Simulation summary

| Formula | Space group | Method | Computed lowest direct G₀W₀ quasiparticle gap including SOC [eV] | Computed difference between the direct and fundamental band gaps (G0W0+SOC) [eV] |
|---|---|---|---|---|
| Bi1 Na1 Se2 | R-3m | G0W0@r2SCAN (with r2SCAN's spin-orbit coupling added) | 1.40 | 0.11 |
| Ba1 O4 W1 | Cmc2_1 | G0W0@r2SCAN (with r2SCAN's spin-orbit coupling added) | 3.98 | 0.24 |
| RhAsS | Pmn21 | G0W0@r2SCAN (with r2SCAN's spin-orbit coupling added) | 1.47 | 0.75 |
| Cs1 F5 Sn1 | P4/mmm | G0W0@r2SCAN (with r2SCAN's spin-orbit coupling added) | 9.70 | 0.00 |
| Bi1 F5 Hg1 | P3m1 | G0W0@r2SCAN (with r2SCAN's spin-orbit coupling added) | 4.05 | 0.33 |
| Ba1 I4 Sr1 | P4/mmm | G0W0@r2SCAN (with r2SCAN's spin-orbit coupling added) | 5.13 | 0.00 |
| Cs1 Hg2 Li1 S3 | Pmm2 | G0W0@r2SCAN (with r2SCAN's spin-orbit coupling added) | 2.12 | 0.05 |
| monoclinic LuOF | - | G0W0@r2SCAN (with r2SCAN's spin-orbit coupling added) | 7.35 | 0.07 |
| Ag1 Bi1 P2 Se6 | R3 | G0W0@r2SCAN (with r2SCAN's spin-orbit coupling added) | 2.12 | 0.14 |
| Br1 Ca2 Cl5 Cs2 | I4/mmm | G0W0@r2SCAN (with r2SCAN's spin-orbit coupling added) | 7.94 | 0.00 |
| F6 Ga1 Na1 Tl2 | Fm-3m | G0W0@r2SCAN (with r2SCAN's spin-orbit coupling added) | 7.15 | 0.00 |
| NaLiSO4 | I-4 | G0W0@r2SCAN (without spin-orbit coupling, for such light atoms) | 10.37 | 0.57 |
| Br1 Cl1 Tl2 | Amm2 | G0W0@r2SCAN (with r2SCAN's spin-orbit coupling added) | 3.48 | 0.07 |
| Ba1 Cl6 Pb2 | P-6 | G0W0@r2SCAN (with r2SCAN's spin-orbit coupling added) | 4.95 | 0.02 |
| Rb2HfO3 | Cmcm | G0W0@r2SCAN (with r2SCAN's spin-orbit coupling added) | 6.00 | 0.04 |
| Ba2 Bi1 In1 Se5 | Cmc2_1 | G0W0@r2SCAN (with r2SCAN's spin-orbit coupling added) | 2.23 | 0.26 |
| Al1 O1 P1 Sr1 | P6_3mc | G0W0@r2SCAN (with r2SCAN's spin-orbit coupling added) | 4.46 | 0.73 |
| Br2 Pd1 | C2/c | G0W0@r2SCAN (with r2SCAN's spin-orbit coupling added) | 2.41 | 0.35 |
| Br6 Rb2 Sc1 Tl1 | Fm-3m | G0W0@r2SCAN (with r2SCAN's spin-orbit coupling added) | 5.24 | 0.00 |
| Ba2 F2 Te1 | I4/mmm | G0W0@r2SCAN (with r2SCAN's spin-orbit coupling added) | 3.93 | 0.01 |
| Ca2I2O7 | C2/m | G0W0@r2SCAN (with r2SCAN's spin-orbit coupling added) | 5.11 | 0.07 |
| Au2 Br1 Cl1 | I4_1md | G0W0@r2SCAN (with r2SCAN's spin-orbit coupling added) | 2.51 | 0.00 |
| Cd1 Hf2 O6 Sr1 | Pmn2_1 | G0W0@r2SCAN (with r2SCAN's spin-orbit coupling added) | 4.93 | 0.00 |
| TlSe-type TlInS2 | - | G0W0@r2SCAN (with r2SCAN's spin-orbit coupling added) | 1.66 | 0.00 |
| Au1 Cs1 F4 Rb2 | P-3m1 | G0W0@r2SCAN (with r2SCAN's spin-orbit coupling added) | 6.93 | 0.54 |
| BiCdO2I | P4mm | G0W0@r2SCAN (with r2SCAN's spin-orbit coupling added) | 3.05 | 0.21 |
| Bi1 In1 Se3 | Cmc2_1 | G0W0@r2SCAN (with r2SCAN's spin-orbit coupling added) | 1.56 | 0.13 |
| Ag1 Hg1 K1 Se1 Te1 | Cmc2_1 | G0W0@r2SCAN (with r2SCAN's spin-orbit coupling added) | 1.87 | 0.00 |
| (H3O)2LiAl3F12 | R-3m | G0W0@r2SCAN | 12.98 | 0.18 |